We ran transition-state theory on optB88-vdW//r2SCAN+rVV10 on the reaction Ru(tmm)(CO)3 → Ru(tmm)(CO)2* + CO (Ru(tmm)(CO)3 = tricarbonyl(trimethylenemethane)ruthenium) at a full inhibitor layer of butyl(dimethylamino)dimethylsilane (bound by SiMe2(nBu)(NMe2) + H* → SiC6H15* + C2H7N; 2.1 per nm²), less one molecule per cell, on amorphous SiO$_{2}$ surface with an OH density of 4.1 nm⁻² (supercell area 1.45 nm², p$_{gas}$ = 10 Pa) (remark: not checked against measurements; one patch of a glass that a learned potential made; the slab has a lower form; with estimated vibrations) and found that its log10 of the net rate per site in s⁻¹, ignoring competing reactions (150 °C) is -12.0, its log10 of the net rate per site in s⁻¹, ignoring competing reactions (250 °C) is -10.0 and its log10 of the net rate per site in s⁻¹, ignoring competing reactions (350 °C) is -8.7.